Simulation summary

RPBE//rev-vdW-DF2 gives atomic Si overlayer on NbSi2(10-12), Si-terminated surface (cell cross-section 1.53 nm^2) (remark: not checked against measurements; at best metastable in rev-vdW-DF2) an average formation energy per adsorbate with respect to SiH4 and H2 gases, 15.6 adsorbates/nm² of 0.10 eV. r2SCAN+rVV10//rev-vdW-DF2 gives F-covered Ru(0001) surface (atomic F adlayer) (cell cross-section 1.02 nm^2) a ΔEf per adsorbate at 1.0 nm^-2 vs. F2(g), mean of -3.36 eV, a ΔEf per adsorbate at 3.9 nm^-2 vs. F2(g), mean of -3.35 eV, a ΔEf per adsorbate at 5.9 nm^-2 vs. F2(g), mean of -3.35 eV, a ΔEf per adsorbate at 7.9 nm^-2 vs. F2(g), mean of -3.30 eV, a ΔEf per adsorbate at 9.8 nm^-2 vs. F2(g), mean of -3.23 eV and a ΔEf per adsorbate at 11.8 nm^-2 vs. F2(g), mean of -3.16 eV. rev-vdW-DF2 gives an overlayer of F atoms on hexagonal MoSi2(10-11) (Si termination) (cell cross-section 1.07 nm^2) (remark: not checked against measurements) a ΔEf per adsorbate at 0.9 nm^-2 vs. F2(g), mean of -3.94 eV. optB88-vdW//rev-vdW-DF2 predicts that ethylcyclopentadienyl on the Mo(110) surface (cell cross-section 1.12 nm^2) (remark: not checked against measurements) has an average formation energy per adsorbate with respect to CH4 and H2 gases, 0.9 adsorbates/nm² of 4.62 eV, an average formation energy per adsorbate with respect to CH4 and H2 gases, 1.8 adsorbates/nm² of 4.69 eV, an average formation energy per adsorbate with respect to CH4 and H2 gases, 2.7 adsorbates/nm² of 4.75 eV and an average formation energy per adsorbate with respect to CH4 and H2 gases, 3.6 adsorbates/nm² of 5.09 eV. RPBE//rev-vdW-DF2 gives NH2 overlayer on Rh(111) (cell cross-section 1.01 nm^2) (remark: the surface itself rearranges; at best metastable in rev-vdW-DF2; a forced packing, past saturation; lies above a mixture of thinner and denser layers in rev-vdW-DF2) an average formation energy per adsorbate with respect to NH3 and H2 gases, 13.9 adsorbates/nm² of 1.12 eV. RPBE//rev-vdW-DF2 predicts that Al(CH3) on NiAl(110) with mixed Al/Ni termination (cell cross-section 0.94 nm^2) (remark: not checked against measurements; the surface itself rearranges) has an adlayer formation energy per adsorbate at 10.7/nm², with bulk Al, gaseous CH4 and gaseous H2 as reference states of 0.82 eV. r2SCAN+rVV10//rev-vdW-DF2 gives Si-terminated IrSi(011) bearing a CHC adlayer (axes b < a < c) (cell cross-section 1.57 nm^2) (remark: not checked against measurements) an average formation energy per adsorbate with respect to CH4 and H2 gases, 0.6 adsorbates/nm² of 3.28 eV, an average formation energy per adsorbate with respect to CH4 and H2 gases, 2.5 adsorbates/nm² of 3.23 eV and an average formation energy per adsorbate with respect to CH4 and H2 gases, 10.2 adsorbates/nm² of 4.11 eV. r2SCAN+rVV10//rev-vdW-DF2 predicts that CH adlayer on the Ni-terminated δ-Ni2Si(100) surface (lattice parameters b < a < c) (cell cross-section 1.05 nm^2) (remark: not checked against measurements) has an average formation energy per adsorbate with respect to CH4 and H2 gases, 1.0 adsorbates/nm² of 1.61 eV, an average formation energy per adsorbate with respect to CH4 and H2 gases, 3.8 adsorbates/nm² of 1.77 eV, an average formation energy per adsorbate with respect to CH4 and H2 gases, 5.7 adsorbates/nm² of 1.89 eV and an average formation energy per adsorbate with respect to CH4 and H2 gases, 7.6 adsorbates/nm² of 1.98 eV. r2SCAN+rVV10//rev-vdW-DF2 gives an adlayer of Cp on N-terminated ε-TaN(10-11) (1.12 nm² cell) (remark: not checked against measurements; lies above a mixture of thinner and denser layers in rev-vdW-DF2) an average formation energy per adsorbate with respect to CH4 and H2 gases, 2.7 adsorbates/nm² of 4.48 eV. optB88-vdW//rev-vdW-DF2 gives CH adlayer on the Si-terminated NiSi2 (111) facet (cell cross-section 1.15 nm^2) (remark: not checked against measurements; the surface itself rearranges) an average formation energy per adsorbate with respect to CH4 and H2 gases, 5.2 adsorbates/nm² of 1.55 eV, an average formation energy per adsorbate with respect to CH4 and H2 gases, 9.5 adsorbates/nm² of 1.59 eV and an average formation energy per adsorbate with respect to CH4 and H2 gases, 10.4 adsorbates/nm² of 1.69 eV. rev-vdW-DF2 gives the SiH3* adlayer on Ni–Si-terminated NiSi(010) (cell axes b < a < c) (cell cross-section 1.16 nm^2) (remark: not checked against measurements; the surface itself rearranges; at best metastable in rev-vdW-DF2) an average formation energy per adsorbate with respect to SiH4 and H2 gases, 8.7 adsorbates/nm² of -0.35 eV. r2SCAN+rVV10//rev-vdW-DF2 predicts that atomic Cl adsorbed on Si-terminated PtSi(011) (axes b < a < c) (cell cross-section 1.58 nm^2) (remark: not checked against measurements; the surface itself rearranges) has a ΔEf per adsorbate at 10.1 nm^-2 vs. Cl2(g), mean of -1.93 eV.